Computed values

Q: What does r²SCAN give for GeTiCSn [P3m1]?
A: The density is 5.611 g/cm³, the mean distance to the nearest neighbour is 2.193 Å, the lattice constant a is 3.414 Å, the lattice constant c is 7.367 Å and the mean distance from the Ti site to its first shell of neighbours is 1.974 Å.

Task: estimate the GGA-PBE result for orthorhombic NaLaHf2O6 (sodium lanthanum hafnium oxide) [Amm2].
Answer: density 7.330 g/cm³, mean distance to the nearest neighbour 2.141 Å, lattice constant a 8.278 Å, lattice constant b 5.768 Å, lattice constant c 5.835 Å and mean distance from the O site to its 2 nearest neighbours 2.072 Å

Experimentally, Ag2Se (P212121) has a density of 8 g/cm³.
Q: What does LDA give for Ag2Se [Cmce]?
A: The density is 8.653 g/cm³, the mean distance to the nearest neighbour is 2.637 Å, the lattice constant a is 4.675 Å, the lattice constant b is 7.518 Å, the lattice constant c is 6.436 Å and the shortest distance from Ag to another atom is 2.637 Å.

Q: What does GGA-PBE give for rhombohedral Ag3Au3GaSb (silver gold gallium antimonide) [R3m]?
A: The density is 12.11 g/cm³, the mean distance to the nearest neighbour is 2.838 Å, the lattice constant a is 4.727 Å and the mean distance from the Au site to its first shell of neighbours is 3.064 Å.

Experimentally, MgBi2O6 (P42/mnm) has a = 4.826, c = 9.719 Å (trirutile, X-ray diffraction).
Task: estimate the GGA-PBEsol result for tetragonal MgBi2O6 (magnesium bismuth oxide) [P42/mnm].
Answer: density 7.735 g/cm³, mean distance to the nearest neighbour 2.088 Å, lattice constant a 4.852 Å, lattice constant c 9.816 Å and mean distance from the Bi site to its 6 nearest neighbours 2.118 Å

Measurements on PbZrO3 (Pbam) find a density of 8.3 g/cm³.
Task: estimate the GGA-PBEsol result for PbZrO3 [Pnma].
Answer: density 8.270 g/cm³, mean distance to the nearest neighbour 2.184 Å, lattice constant a 5.828 Å, lattice constant b 8.219 Å, lattice constant c 5.809 Å and shortest distance from Pb to another atom 2.526 Å

Q: What does GGA-PBEsol give for rhombohedral CrWN2 (chromium tungsten nitride) [R-3m] (remark: not the ground state)?
A: The density is 11.75 g/cm³, the mean distance to the nearest neighbour is 2.078 Å, the lattice constant a is 2.912 Å, the lattice constant c is 15.23 Å and the mean distance from the W site to its 6 nearest neighbours is 2.167 Å.

Q: What does rVV10 give for hexagonal FeTaSe2Te2 [P-6m2]?
A: The density is 7.589 g/cm³, the mean distance to the nearest neighbour is 2.637 Å, the lattice constant a is 3.544 Å, the lattice constant c is 13.08 Å and the mean distance from the Fe site to its 6 nearest neighbours is 2.629 Å.